Calculated properties

When Ni5In in C2/m is calculated with PET-OMat-S (machine-learned potential), the formation enthalpy is 0.00 eV per atom.
We ran rVV10 on Ga2BiSbSe4Te2 in Cm (on the lattice of In2BiSbSe4Te2) (remark: without LO-TO splitting) and found that its highest optical phonon frequency at Γ is 213 cm⁻¹.
We ran DFT (LDA) on FeAlGe in P4/nmm (remark: without LO-TO splitting) and found that its highest optical phonon frequency at Γ is 366 cm⁻¹.
When ordered Mg0.25Zn0.75Se in P-43m is calculated with GLLB-SC, the hole effective mass (harmonic mean over directions) is 0.345 m₀.
We ran SOGGA11 on MgCdHg2Se4 in I-42m and found that its formation enthalpy is -0.58 eV per atom.
We ran DFT-PBEsol on AuZnAl4 in I41/amd and found that its K0 is 96 GPa.
We ran DFT-r2SCAN on RaSnF6 in R-3 (at 3 GPa) and found that its static k value is 7.3.
When ordered Ba0.5Ca0.5Mg in P4/mmm (on the lattice of BaSrMg2) is calculated with MS0, the DOS within ~0.2 eV of EF is 0.924 states/eV per atom and the average vF is 4.044 10⁵ m/s.